Calculated properties

r2SCAN+SOC gives AgGa4AlTe8 (silver gallium aluminum telluride) (space group P-42m, No. 111) an atomic volume of 31.6 Å3/atom.
HSE03 predicts that rhodium metal (space group P6_3/mmc, No. 194) ((0001) in-plane biaxial strain of -1%) has a theoretical band gap E_g of 0.00 eV. In experiments on unstrained Rh (phase not stated), the band gap is 0 eV (a metal, no gap).
BEEF-vdW gives ordered Sr0.5Ca0.5Mg2InSn (space group Amm2, No. 38) an atomic volume of 28.3 Å3/atom.
HISS gives In2AlGaTe4 (space group I-42m) a theoretical lowest direct bandgap of 0.380 eV.
PBEsol+DMFT predicts that MnBaSO (space group P2_1/m, No. 11) ((010) biaxial strain, ε_∥ = +2%, ε_⊥ = 0) has a highest long-lived on-site d-electron moment in the paramagnetic (PM) phase of 4.752 μ_B and a largest equal-time local magnetic moment of any d shell of 4.778 μ_B.
HSE06+D3 gives ordered Hf0.25Ti0.25Zr0.5S1.5Se0.5 (space group Cm, No. 8) a max. Γ phonon freq. (computed cell) of 347.0 cm^-1.
HISS predicts that ordered ZnSn0.5Si0.5N2 (space group I-4, No. 82) has a theoretical band gap E_g of 3.62 eV.
PET-OMAD-S (machine-learned potential) gives cubic perovskite BaNbO3 (space group Pm-3m) (at 5 GPa) an aggregate compressional wave velocity V_P of 6.853 km s⁻¹, a polycrystalline transverse sound velocity of 3.724 km s⁻¹ and a Debye temperature from elastic constants of 523.0 K.
r²SCAN gives CsKHgF6 (cesium potassium mercury fluoride) (space group P3m1, No. 156) (remark: doubtful: two programs disagree under PBEsol) a cell parameter along the c axis of 4.897 Å and an average distance from the K site to its 12 nearest neighbors of 3.029 Å.
PBEsol+D3(BJ) predicts that GaPSiS (space group P3m1, No. 156) has a frequency of the lowest Γ-point optical mode (negative values denote imaginary frequencies) of 85.29 cm^-1.
r2SCAN+D3(BJ) predicts that alpha-NSe (P = 1 GPa) has an atomic volume of 17.2 Å3/atom.
LDA predicts that δ-titanium mononitride has an electronic density of states near the Fermi level (within about 0.2 eV) of 0.389 states/eV per atom, an average electron speed at the Fermi level of 7.491 10⁵ m/s, a Hill shear modulus of 210.4 GPa, a modulus of elasticity (Hill average) of 518.0 GPa, a stiffness matrix element C11 of 688.8 GPa and a stiffness matrix element C12 of 137.4 GPa. Experiment gives it a shear modulus of 176.2 GPa, a Young's modulus of 450 GPa (298 K), a C11 of 625 GPa (cubic) and a C12 of 165 GPa (cubic).
PBEsol predicts that Cu3RbOSe (space group P3m1, No. 156) has a frequency of the lowest Γ-point optical mode (negative values denote imaginary frequencies) of 59.13 cm^-1.
r²SCAN predicts that AlCd2AsN4 (space group Pmn2_1, No. 31) has a ρ of 6.156 g/cm³, a ⟨d_NN⟩ of 1.920 Å, a unit-cell edge length a of 6.312 Å, a length of lattice vector b of 6.037 Å, a cell parameter along the c axis of 5.419 Å and an average nearest-neighbor distance around As (CN = 4) of 1.808 Å.
r²SCAN gives LuScNb2O8 (space group Cm) an average electron effective mass of 1.10 m_0.
r²SCAN gives MoVSi3Ge (space group Cm, No. 8) a ρ of 6.261 g/cm³, a ⟨d_NN⟩ of 2.580 Å, a unit-cell edge length a of 8.494 Å, a length of lattice vector b of 3.200 Å, a cell parameter along the c axis of 6.391 Å and a lattice parameter β (conventional cell) of 112.0 degrees.